Simulation summary

Formula, Space group, Method, Result
Ba₂In₂Ge₂As, C2/m, r2SCAN meta-GGA, reflectance dip wavelength 420 nm; R at the reflectance dip 46 %
Y2RhAgAl4, Amm2, r2SCAN meta-GGA, formation energy -0.66 eV atom⁻¹
iron(III) oxyfluoride, P4₁2₁2, r²SCAN+U, net spin moment 0.00 μB per atom
MgPt₂Al₂, Pmmn, r2SCAN meta-GGA, D(EF) with spin-orbit interaction 0.40 per eV per atom; cohesive energy including spin-orbit coupling 4.75 eV atom⁻¹